ωB97M(2) with measured sublimation enthalpies gives the reaction Rh(C2H4)2Cp(g) + 9 O2(g) → Rh(s) + 9 CO2(g) + 13/2 H2(g) (remark: the same calculation in ωB97M-V missed its lab check) an enthalpy of reaction at 298 K of -38.10 eV.
optB88-vdW//rev-vdW-DF2 predicts that the reaction CH3C(CH2)CH2* → tmm* + H* on N-terminated ε-TaN(10-11) (tmm: trimethylenemethane) (remark: the same calculation in rev-vdW-DF2 missed its lab check) has an intrinsic activation energy of the surface step, from the adsorbed reactant of 0.64 eV.
r2SCAN+rVV10 gives an N atom (in C4H13HfN2O; bonded to 2 C and Hf, and to Hf of the surface; one of 2 alike) of the adsorbed product of the step O-Hf(NMe2)3* + H2O → O-Hf(NMe2)2(OH)* + HNMe2 (earlier: Hf(NMe2)4 binds at O-H and loses NMe2 as HNMe2) on hydroxylated monoclinic HfO2(-111), with 2.3 terminal OH and 2.3 bridging OH per nm² (coverage 0.76 per nm²) (remark: the product may have lower forms) a minimum bond distance r$_{min}$(N–C) of 1.47 Å, a longest N-C bond distance of 1.48 Å, a N–Hf bond length of 2.16 Å, a bond length between adsorbate N and surface Hf of 2.37 Å and a height relative to the topmost heavy atom of the surface before adsorption of 0.6 Å.
DFT (r2SCAN) predicts that an H atom (of a hydroxyl; nearest O at 0.994 and 1.78 Å; its O has Ga at 1.95 Å (which has 5 O), Ga at 2.03 Å (6 O), In at 2.32 Å (5 O)) at interstitial H (charge +1; as a hydroxyl; nearest metals Ga at 2.5 Å, Ga at 2.6 Å, Ga at 2.6 Å, In at 2.8 Å and In at 2.9 Å) in amorphous oxide of In and Ga in the atomic ratio 2:1 (remark: such values missed their lab check, which had only other elements; a learned potential made the glass) has a ²H QCC (C_Q) of 0.206 MHz and a quadrupolar asymmetry parameter η$_{Q}$ of 0.04.
scalar-relativistic r2SCAN predicts that an isolated pair of neutral Al and Tc atoms (lowest electronic state found, classical scattering by the repulsive part of the potential, Tc striking Al at rest, by laboratory energy) (remark: not checked against measurements) has a nuclear stopping power per unit atomic number density at 463 eV of 573 eV Å², a nuclear stopping power per unit atomic number density at 1389 eV of 1020 eV Å², a nuclear stopping power per unit atomic number density at 4629 eV of 1660 eV Å² and a nuclear stopping power per unit atomic number density at 13886 eV of 2390 eV Å².
ωB97M(2) with measured sublimation enthalpies predicts that the reaction Ir(CH2CHCHCH2)Cp(g) + 7/2 H2(g) → Ir(s) + 9/2 C2H4(g) (remark: the same calculation in ωB97M-V missed its lab check) has an enthalpy of reaction at 298 K of 0.44 eV.
LAK on r2SCAN geometries gives an O atom (bonded to 1 In, 1 Ga and 1 Zn at 1.85 to 2.04 Å) in InGaZnO$_{4}$ (amorphous, low density, 4.75 g/cm³) (defect-free, quenched sample 4) (remark: such values missed their lab check; a learned potential made the glass) a ¹⁷O C_Q of 2.94 MHz.
r2SCAN + a Boltzmann size-effect model predicts that Ga$_{2}$InAu$_{2}$ in P6$_{3}$/mmc, hexagonal ((10-10) top surface, current in that plane and perpendicular to [-12-10], single crystal with fully diffuse surfaces) (remark: not checked against measurements; its bulk resistivity comes from a calculation that missed its lab check) has a ρ$_{film}$ (5 nm, 295 K) of 44.9 μΩ·cm, a ρ$_{film}$ (10 nm, 295 K) of 33.6 μΩ·cm and a ρ$_{film}$ (20 nm, 295 K) of 27.1 μΩ·cm.
r2SCAN+rVV10 gives the removal of one surface atom as NH3(g) on GaN(0001) (0.75 ML OH and 0.25 ML H$_{2}$O filling the Ga top sites) + 3.8 HCl adsorbed per nm² (1.05 nm² cell) (remark: not checked against measurements; a rebuilt layer, which a real surface needn't reach; an upper bound; the polar slab has an unscreened field; the starting surface has a lower form) an E$_{rem}$, lowest value among the sites found, any ligands sourced from the surface of 2.49 eV.
LAK on r2SCAN geometries predicts that R3m InGaZnO$_{4}$ with Ta substituted for 6.25% of the Ga atoms (7.7×10²⁰ cm⁻³) (crystal with Ga and Zn in separate layers, periodic array of neutral dopants, at the undoped r2SCAN lattice, no spin-orbit coupling) (remark: the same calculation in HSE06 missed its lab check) has an E$_{F}$ − E$_{VBM}$ of 3.361 eV, an optical band gap widening of 1.405 eV, a conduction-electron optical mass m$_{opt}$ of 0.510 m0 and an unscreened free-carrier plasma energy of 2.04 eV.
DFT (r2SCAN) gives an O atom (bonded to 4 In; 2.75 Å from the defect) at interstitial H (charge +1; as a hydroxyl; nearest metals Ga at 2.4 Å, In at 2.6 Å, In at 2.9 Å, In at 3.1 Å and In at 3.3 Å) in amorphous phase of In-Ga-Zn-O with 10:1:1 cation stoichiometry (remark: such values missed their lab check; a learned potential made the glass; includes a lasting rearrangement of the glass) a ¹⁷O C_Q of 0.96 MHz and a quadrupolar asymmetry parameter η$_{Q}$ of 0.68.
RPBE//rev-vdW-DF2 gives the reaction Al(dmap)(CH3)2* → Al(CH3)2* + dmap* on Al-terminated θ-CuAl2(001) (dmap: 1-dimethylamino-2-propoxide) an intrinsic activation energy of the surface step, from the adsorbed reactant of 1.05 eV and a transition-state level on the energy profile, with the gas-phase reactant as zero of 0.86 eV.
ωB97M-V/C-PCM//B3LYP-D4 predicts that the aqueous-phase reaction of Si(OH)$_{3}$-OH with HF and H$_{3}$O⁺ that breaks the Si–O bond (3 further explicit waters, etchant at 1 mol/L, its parts already together, associative path) (remark: this method missed its lab check) has a maximum Gibbs energy rise from the reactants or any minimum to a later transition state at 25 °C of 66.6 kJ/mol and a log10 of the reaction rate per bond in 1/s from the Eyring equation at 25 °C with the preassociated etchant complex at 1 M of 1.1.
unimolecular rate theory on ωB97M(2)//PBE0-D3(BJ) gives gaseous Ni(iPr-dad)2 (10 Pa in 100 Pa of N2, iPr-dad: 1,4-diisopropyl-1,4-diazabutadiene) (remark: the same calculation in ωB97M-V missed its lab check on main-group rates; the fastest channel needs a change of spin, so may be far slower; a ground state's spin is unsure) an upper bound on the total one-step unimolecular decomposition rate constant, as log10(k/s⁻¹), at 100 °C of -9.6, an upper bound on the total one-step unimolecular decomposition rate constant, as log10(k/s⁻¹), at 200 °C of -3.0, an upper bound on the total one-step unimolecular decomposition rate constant, as log10(k/s⁻¹), at 300 °C of 1.3, an upper bound on the total one-step unimolecular decomposition rate constant, as log10(k/s⁻¹), at 400 °C of 4.3 and a temperature at which the maximum estimate of the total one-step unimolecular dissociation rate reaches 0.01 s⁻¹ of 220 °C.
r2SCAN+rVV10 gives Pca2₁ HfO$_{2}$ with Sc on 9.38% and P on 9.38% of the cation sites (stress-free, one quasi-random Hf26Sc3P3O64 cell, single domain, axis 1 the long one and 3 along the polarization as counted from fluorite) (remark: not checked against measurements; functionals disagree widely) a piezoelectric modulus e$_{33}$ of -0.95 C/m2.
ωB97X-D3(BJ) gives the abstraction reaction TiF$_{4}$ + SiH$_{3}$ → TiF$_{3}$ + SiH$_{3}$F in the gas phase a S(products) − S(reactants) at 298 K and 1 bar of 16.4 J/(mol K) and a ΣZPE(products) − ΣZPE(reactants) of 6.9 kJ/mol.